Computed values

r2SCAN on HSE06 geometries run on wurtzite gallium mononitride, Cd–Fe complex (Cd(Ga)–Fe(Ga)), charge -1, spin 5/2, about Cs symmetry, nucleus: Ga with 4 N at 1.90 to 1.95 Å, 3.24 Å from the atom with the most spin, mean of 2 alike finished: ⁶⁹Ga quadrupole coupling constant = -11.3 MHz, site spin magnetisation (Voronoi-cell integration) = 0.010 electrons
PBEsol run on a 2-atom In cluster on Ir(111), lowest form found, unreacted with the surface (remark: the same calculation in r2SCAN+rVV10 missed its lab check) finished: average adatom–adatom binding energy per atom of the cluster, isolated-adatom reference (positive = attractive) = 0.03 eV, energy to remove one atom from the cluster as an isolated adatom = 0.05 eV, average binding energy per atom of the supported cluster, free-atom reference (positive = bound) = 3.62 eV
r2SCAN with a full core hole run on amorphous In-Ga-Zn oxide (In:Ga:Zn = 2:1:3), O atom (neighbours Ga at 1.92 Å (which has 5 O), Zn at 1.98 Å (5 O), Zn at 1.98 Å (4 O), Ga at 2.14 Å (4 O); 2.7 Å from the defect) at an O vacancy (charge 0; the missing O was bonded to 1 In, 1 Ga and 2 Zn; nearest metals Ga at 1.7 Å, In at 1.9 Å, Zn at 2.0 Å, Zn at 2.6 Å and Ga at 2.8 Å) (remark: such values missed their lab check; a learned potential made the glass; it may ionize in a larger cell) finished: E_onset(with defect) − E_onset(without defect) for the same atom's O K-edge absorption = 0.03 eV, O K-edge NEXAFS centroid shift referenced to the same atom without the defect = 0.13 eV
LAK on r2SCAN geometries run on amorphous In-Ga-Zn oxide (In:Ga:Zn = 1:3:6), O atom (bonded to 1 In and 3 Zn; 3.46 Å from the defect) at an O vacancy with one H 2.3 Å away (charge -1; as H on metal; the missing O was bonded to 1 Ga and 3 Zn; the metals nearest to the vacant site are Ga at 1.5 Å, Zn at 1.7 Å, Zn at 1.7 Å, Zn at 2.6 Å and In at 3.4 Å) (remark: such values missed their lab check; a learned potential made the glass; metals trap two of the electrons, and in HSE06 such forms are almost never as stable as charge +1) finished: NQCC C_Q for ¹⁷O = -2.04 MHz